Calculated properties

Q: What does HSE06 give for Cu4Zr2Te5S (Cm) (+4.5% biaxial strain in the (001) plane, other dimensions held)?
A: The calculated minimum direct band gap is 1.098 eV, the strain energy is 29.80 meV/atom and the direction-averaged in-plane stress σ$_{ip}$ (positive for tension) is 3.451 GPa.

Task: estimate the rVV10 result for C$_5$H$_4$Cl$_2$OS$_2$ (C2/c).
Answer: direction-averaged hole mass m$_h$ (harmonic mean) 1.354 m0, arithmetic mean of the Voigt and Reuss shear moduli 7.79 GPa, Young's modulus (Voigt–Reuss–Hill average) 19.81 GPa and Hill-averaged Poisson ratio 0.271

Q: What does rVV10 give for C1 Te2 (P4$_2$/mnm)?
A: The calculated VBM–CBM gap is 0.44 eV.

Task: estimate the PBEsol result for CrCo2Sn (Fm-3m) (on the lattice of CrRh2Sn).
Answer: net magnetization 1.02 μB per atom